First-principles data

According to PBEsol, orthorhombic gallium oxide (Pnma) has a density of 5.91 g/cm³ and an energy above competing phases of -315 meV/atom. When Ga2O3 (α, corundum, R-3c) is measured, the density is 6.4666 g/cm³.
At the r²SCAN+rVV10 level, BaLa4As2Se2S (I4/mmm) shows a density of 5.85 g/cm³, an energy above competing phases of 51 meV/atom, a cohesive energy of 5.52 eV/atom and a states at Fermi level of 0.35 per eV per atom.
According to r2SCAN, TiRuIrGa (F-43m) has a bulk modulus of 249 GPa.
At the r²SCAN+rVV10, against HSE06's band edges level, Hᵢ in trigonal ordered AlAs₀.₂₅P₀.₇₅ (P3m1) shows a defect's donor level, below the conduction-band bottom of 1.36 eV, a defect's acceptor level, above the valence-band top of 1.02 eV, a defect's deepest level, from the nearer band edge of 1.02 eV and a formation energy of interstitial H⁺ at the valence-band top of 1.13 eV.
According to the study of doping limits (r²SCAN+rVV10, against HSE06's band edges), orthorhombic Tm₂BaTe₄ (Pnma) has a p-type doping limit above the valence-band top of -0.64 eV and a n-type doping limit below the conduction-band bottom of -0.96 eV.
At the r2SCAN level, tetragonal ordered Ba₀.₅Sr₀.₅Pd₂Si₂(102) surface (P4/mmm) shows a work function of 3.20 eV.
At the r²SCAN+rVV10 level, GeSiAs (C2/m) shows a bulk modulus of 43 GPa.
According to r2SCAN, Na4RuIr3Ge4 (P-42m) has a density of 7.49 g/cm³, an energy above competing phases of 3 meV/atom, a cohesive energy of 4.32 eV/atom and a states at Fermi level of 0.31 per eV per atom.